TM gives tetragonal IrPtSn4 in #123 (remark: doubtful) a PtSn2–IrSn2 mixing energy (Fm-3m endmembers as reference) of -30.19 meV/atom.